Computed values

CaCoGa4 [P21/m] was studied in WC, where its density of electronic states g(E) within roughly 0.4 eV on either side of the Fermi level equals 0.527 states/eV per atom. Iron-site aluminum in MgFeC₂O₆ [R3̄] (1 in every 4 substituted) was studied in GGA-PBEsol, where its density of electronic states g(E) within roughly 0.4 eV on either side of the Fermi level equals 0.260 states/eV per atom, its spin polarisation in the vicinity of the Fermi level equals -99.99 %, its M_tot per cell equals 11 Bohr magnetons and its highest spin moment of any atom equals 3.251 Bohr magnetons. Within r²SCAN+rVV10, the (010) surface of ordered Hg₀.₂₅Zn₀.₇₅S₀.₂₅Te₀.₇₅ [Amm2] (film thickness 17.0 Å) is found to have an electron affinity χ of 4.88 eV. Tungsten-site germanium in 2H-tungsten diselenide (1 in every 18 substituted) was studied in rVV10 (remark: doubtful: the moment doesn't fit the electron count, so bands are partly filled on this k-mesh), where its M_tot per cell equals 1 Bohr magnetons and its highest spin moment of any atom equals 0.108 Bohr magnetons. Within MGGAC, hafnium disulphide [R3̄m] is found to have a conduction-band effective mass of 0.59 m_e. Sulfur-site antimony (site 3 of 3) in Pb₆S₅Se [Pmmm] (1 in every 10 substituted) was studied in DFT-LDA, where its calculated highest occupied to lowest unoccupied eigenvalue gap equals 0.000 eV. Within PET-OMat-S (machine-learned potential), the (110) surface of VPd₂Au₂ [I4/mmm] (film thickness 7.8 Å) is found to have a surface energy γ of 1.39 J m-2. GeS₂O₈ [C2/m] was studied in r²SCAN+D3(BJ), where its calculated max. energy gap near EF equals 4.484 eV and its calculated highest occupied to lowest unoccupied eigenvalue gap equals 4.484 eV. A neutral oxygen interstitial in LaThPt₄Si₄ [C2/m] (30-atom simulation cell) was studied in r2SCAN meta-GGA, where its max. displacement of host atoms equals 0.502 angstrom. Within r2SCAN meta-GGA, gallium-site molybdenum in chalcopyrite copper gallium selenide [I4̄2d] (1 in every 8 substituted) is found to have a unit-cell edge length a of 5.606 angstrom, a lattice constant c of 11.16 angstrom, a ⟨d⟩ from the doped site to its 4 NNs of 2.447 angstrom and a ΔV/V (per-atom volumes) of 0.409 %. Within r²SCAN+rVV10, the (110) surface of TaRu [Cmmm] (film thickness 9.0 Å) is found to have a work function of 4.60 eV. Within HSE06 hybrid DFT, VNi₆Si [P4/mmm] is found to have a C44 of 134.0 GPa and a Poisson's ratio (Voigt–Reuss–Hill average) of 0.306. Within BEEF-vdW, ZrTi₂Fe₃ [P4/mmm] is found to have a density of electronic states g(E) within roughly 0.2 eV on either side of the Fermi level of 0.427 states/eV per atom. Gallium-site aluminum in D03 Fe₃Ga (1 in every 8 substituted) was studied in DFT-LDA, where its energy of substitution equals -0.35 eV. Within HISS+SOC, the (112̄0) surface of Al₂BPAs₂ [P3m1] (film thickness 7.5 Å) (remark: doubtful: it includes the strain energy of another functional's geometry) is found to have a surface energy γ of 0.57 J m-2. Within DFT-LDA, ruthenium-site copper in CaRu₂Zn₂B [P4/mmm] (1 in every 8 substituted) is found to have a density of electronic states g(E) within roughly 0.4 eV on either side of the Fermi level of 0.517 states/eV per atom.